{"compound": "Os2Pt2H", "space_group": "No. 164", "method": "r²SCAN+rVV10", "magnetic moment per atom [μB/atom]": 0.00}
{"compound": "Na3NbTe4", "space_group": "No. 215", "method": "GGA-PBE", "magnetic moment per atom [μB/atom]": 0.00}
{"compound": "Li4NH", "space_group": "I41/a", "method": "GGA-PBE", "magnetic moment per atom [μB/atom]": 0.00}
{"compound": "LaCl2F", "space_group": "C2/c", "method": "r2SCAN meta-GGA", "magnetic moment per atom [μB/atom]": 0.00}
{"compound": "Fe9NbO16", "space_group": "No. 156", "method": "r²SCAN+U", "magnetic moment per atom [μB/atom]": 0.58}
{"compound": "Rb2Ta2O3F6", "space_group": "No. 164", "method": "HSE06 hybrid DFT", "magnetic moment per atom [μB/atom]": 0.00}
{"compound": "Cs2SrF4", "space_group": "No. 139", "method": "r²SCAN0", "magnetic moment per atom [μB/atom]": 0.00}
{"compound": "SrMo6S8", "space_group": "R-3", "method": "GGA-PBE", "magnetic moment per atom [μB/atom]": 0.00}
{"compound": "MgPt(CN)2", "space_group": "R-3m", "method": "r2SCAN meta-GGA", "magnetic moment per atom [μB/atom]": 0.00}
{"compound": "MnRhAs", "space_group": "No. 189", "method": "GGA-PBE", "magnetic moment per atom [μB/atom]": 1.08}
{"compound": "MgZnTiO4", "space_group": "No. 95", "method": "r2SCAN meta-GGA", "magnetic moment per atom [μB/atom]": 0.00}
{"compound": "TlBi2O4Br", "space_group": "No. 123", "method": "r²SCAN+rVV10", "magnetic moment per atom [μB/atom]": 0.00}
{"compound": "Pr2Zn17", "space_group": "R-3m", "method": "GGA-PBE", "remark": "4f moments left out", "magnetic moment per atom [μB/atom]": 0.00}
{"compound": "Mn2CrHf2N5", "space_group": "No. 160", "method": "r²SCAN+rVV10", "magnetic moment per atom [μB/atom]": 0.00}
{"compound": "LiMnO2", "space_group": "P21", "method": "r²SCAN+U+rVV10", "magnetic moment per atom [μB/atom]": 0.00}
{"compound": "InVCl2F2", "space_group": "No. 123", "method": "r²SCAN+U", "magnetic moment per atom [μB/atom]": 0.00}